## diamond cubic silicon, pair made of interstitial C and C on a lattice site, most favourable atomic arrangement for each defect charge
HSE results
remark: a charge isn't stable at this strain
strain-induced change in formation energy of the defect in charge state -1 with the Fermi level at the valence band maximum, most favourable orientation, (001) biaxial strain of -2%: -663 meV
strain-induced change in formation energy of the defect in charge state -1 with the Fermi level at the valence band maximum, most favourable orientation, (001) biaxial strain of +2%: -345 meV